Calculated properties

H3PO4-mediated Ge–O cleavage of Ge(OH)3-OSi(OH)3 in water (cluster model for the oxide of SiGe) (explicit solvation by 3 further H2O, 1 mol dm⁻³ etchant, by an associative mechanism) was studied in LC-ωPBE-D3(BJ)/SMD//B3LYP-D4 (remark: this method missed its lab check), where its Gibbs energy of activation at 25 °C taken as the largest increase from the reactants or any preceding minimum equals 41.9 kJ/mol and its log10 of the reaction rate per bond in 1/s from the Eyring equation at 25 °C with 1 M etchant equals 5.4.
The reaction [C2H4S]H* + RuO4 → [C2H4S]ORuO2(OH)* at a full inhibitor layer of ethanethiol (bound by EtSH → C2H5S* + ½ H2; 6.1 per nm²) on clean copper (111) surface (cell footprint 1.48 nm²) was studied in rev-vdW-DF2//r²SCAN+rVV10 (remark: not checked against measurements), where its ΔETS (vs. separated reactants) equals 0.31 eV.
Within binary-encounter-Bethe (BEB) theory on Hartree-Fock orbitals with an ωB97M-V threshold, gaseous Ti(NMe2)(OH) (name: (dimethylamido)(hydroxo)titanium) (remark: not checked against measurements; Hartree-Fock's electronic state may differ from DFT's) is found to have a total electron-impact ionization cross section at 50 eV of 12.5 Å², a total electron-impact ionization cross section at 70 eV of 13.4 Å², a total electron-impact ionization cross section at 100 eV of 13.2 Å², a total electron-impact ionization cross section at 200 eV of 10.8 Å², a total electron-impact ionization cross section at 500 eV of 6.48 Å² and a total electron-impact ionization cross section at 1000 eV of 3.97 Å².
Within transition-state theory on rev-vdW-DF2//r²SCAN+rVV10, the reaction [CH3S]* + MoCl5 → Cl* + [CH3S]MoCl4 at a full inhibitor layer of methanethiol (bound by MeSH + OH* → CH3S* + H2O; 4.5 per nm²), less one molecule per cell, on amorphous Al2O3 surface bearing 7.2 OH groups per nm² (at a gas pressure of 10 Pa, in a 1.11 nm² simulation cell) (remark: not checked against measurements; an unconfirmed saddle; one patch of a glass that a learned potential made; the slab has a lower form; with estimated vibrations) is found to have an Arrhenius activation energy at 400 °C, relative to the adsorbed state of 0.41 eV, a decadic logarithm of the rate coefficient in s⁻¹ for reaction out of the adsorbed state at 400 °C of 10.1, a log10 of the back-reaction rate constant in s⁻¹ at 400 °C of 9.6 and a base-10 logarithm of the reactive sticking coefficient, 400 °C of 0.0.
a regular O atom near the interface of amorphous Al2O3 on amorphous In3GaZn2O8 (3.2 Å into the amorphous Al2O3 from interface 2, total charge +1, reaction: O-H → H on another O, sought towards the channel's middle) was studied in r²SCAN + transition-state theory with a kT/h prefactor (remark: one path at one site in one model; the bonds that change differ from those named; the products have a lower arrangement; not checked against measurements), where its log10 k_−1 (k_−1 in s⁻¹, reverse step, ZPE-corrected) at 125 °C equals 1.0 and its log10 k_−1 (k_−1 in s⁻¹, reverse step, ZPE-corrected) at 400 °C equals 6.1.
Within DFT-r2SCAN, an O atom (bonded to 3 In and 1 Zn; 3.09 Å from the defect) at an O vacancy (charge +2; the missing O was bonded to 3 In; nearest metals In at 2.5 Å, In at 2.5 Å, In at 2.5 Å, In at 3.3 Å and Zn at 3.4 Å) in amorphous indium gallium zinc oxide with an atomic ratio of In:Ga:Zn = 2:1:2 (remark: not checked against measurements; a learned potential made the glass; includes a lasting rearrangement of the glass; without the cell's charged background, about 0.2 eV higher per unit of positive charge; with the core hole its sign may differ) is found to have an initial-state O 1s core-level binding energy shift relative to the O average in the defect-free film of 0.39 eV and an initial-state O 1s core-level binding energy shift relative to the same atom in the defect-free structure of 0.27 eV.
the first transition state for cleavage of the Si–Ge bond in the SiGe cluster model Si(GeH3)F2-GeH3 by OH⁻ in aqueous solution (3 further explicit waters, etchant at 1 mol/L, associative path; at this point: Si-O forms and 2 H transfers) was studied in B3LYP-D4/C-PCM, where its silicon–germanium separation along the bond to the leaving group equals 2.391 Å, its magnitude of the imaginary wavenumber equals 802 1/cm, its interatomic distance r(Si-O) for the developing bond equals 2.582 Å and its ∠(forming bond, bond to LG) equals 79 degrees.
Within DFT-r2SCAN, a Zn atom (bonded to 4 O at 1.92 to 2.09 Å) in low-density a-InGaZnO4 model with ρ = 5.24 g·cm⁻³ (quenched sample no. 4, free of defects) (remark: such values missed their lab check; a learned potential made the glass) is found to have a ⁶⁷Zn NQCC (C_Q) of 19.1 MHz and an EFG asymmetry parameter η of 0.71.